clean Ru(0001), reaction [C3H8N]* + Hf(NMe2)4 → NMe2* + [C3H8N]Hf(NMe2)3* (Hf(NMe2)4 = tetrakis(dimethylamido)hafnium) at a full inhibitor layer of trimethylamine (bound by NMe3 → C3H8N* + ½ H2; 3.2 per nm²), 1.57 nm² cell
functional: optB88-vdW//r²SCAN+rVV10
remark: not checked against measurements; from a constrained structure, not a true saddle; the true top may be higher
ΔE_TS (vs. separated reactants): 0.40 eV
activation energy from the adsorbed state: 1.35 eV

amorphous InGaZnO4 with 6.9 OH per nm², reaction O-H* + Ru(tmm)(CO)3 → O-Ru(CO)3(tmm·H)* (Ru(tmm)(CO)3 = tricarbonyl(trimethylenemethane)ruthenium) at a full inhibitor layer of butanethiol (bound by BuSH + OH* → C4H9S* + H2O; 5.2 per nm²), 1.16 nm² cell
functional: r²SCAN+rVV10
remark: not checked against measurements; from a constrained structure, not a true saddle; one patch of a glass that a learned potential made; the slab has a lower form
ΔE_TS (vs. separated reactants): 4.48 eV
activation energy from the adsorbed state: 5.03 eV
TS energy on the inhibited surface relative to that on the uninhibited surface, each at its best site: 4.19 eV